Calculated properties

harmonic transition-state theory on RPBE//rev-vdW-DF2 predicts that the reaction Si2Cl6* → 2 SiCl3* on Ni-terminated δ-Ni2Si(100) (axes b < a < c) precovered with 1.9 PF3 per nm² (surface cell area 1.05 nm²) (remark: close to its periodic image, so may depend on the cell's size; any barrier to entering the layer is left out; only an estimate, as no saddle converged) has a log10 of the reaction probability per collision from the gas (300 °C, if the layer doesn't block it) of -24.9.